DFT results

Calculations on the reaction Cl(g) + H* → HCl(g) (abstraction by a radical) at a surface Si atom at a step's edge on hydrogen-covered (000-1) face of 4H-SiC with bilayer-high surface steps (cell cross-section 2.62 nm² parallel to the surface) with RPBE//r2SCAN+rVV10 (remark: not checked against measurements; a carrier lies partly on the slab's underside) yield a reaction energy (from the separated reactants to the separated products) of -0.81 eV.
With r2SCAN on r2SCAN+rVV10 geometries, we obtain for the reaction Si-O + H2O → Si-OH + H-O of one molecule with one Si-O bond in Al2SiO5 with an amorphous structure (for one representative 1.6 Å Si–O bond, attacked Si coordinated by 4 O, leaving O by 2 Si, Si–O–Si angle 137°) (remark: the same calculation in r2SCAN+rVV10 missed its lab check on reaction energies; a learned potential made the glass; other bonds change too; the search is unsure in glasses with a metal; the attacked bond doesn't fully break) a reaction energy (from the free gas and the empty glass, negative if favourable) of 1.00 eV.